Computed values

Crystal, Space group, Case, Functional, Result
monoclinic SnCaSr2Te2Se2, P2/m, +1.2% shear strain between [001] and [010], MACE-MPA-0 (machine-learned potential), E_strained − E_unstrained 0.341 meV/atom; shear component of the stress tensor 0.279 GPa
ScGa2AlN4, Pmm2, "+3% uniaxial strain along [100], other dimensions held", DFT (PBEsol), E_strained − E_unstrained 10.01 meV/atom; applied uniaxial stress (σ > 0 for tension) 8.945 GPa